First-principles data

Task: estimate the r2SCAN+rVV10 result for ZrMgAs2Se6 [C2/m, No. 12].
Answer: ρ_calc 5.15 g/cm^3, energy relative to competing phases 43 meV atom⁻¹ and cohesive energy per atom 3.81 eV/atom

Task: estimate the DFT-r2SCAN result for H2Si2O3 [P321, No. 150].
Answer: ρ_calc 1.65 g/cm^3, energy relative to competing phases 29 meV atom⁻¹ and cohesive energy per atom 5.13 eV/atom
Measurements on H2Si2O3 (R-3) find a density of 1.88 g/cm³ (293 K).